First-principles data

Ti2Pt2S4Te3Se, sheet, on the lattice of Sn2Pt2S4Te3Se by DFT-PBEsol (remark: doubtful) => D(E) averaged from about 0.2 eV below to about 0.2 eV above E_F 0.286 states/eV per atom
Ta2Nb3P5 (C2/m) by DFT-r2SCAN => D(E) averaged from about 0.2 eV below to about 0.2 eV above E_F 0.631 states/eV per atom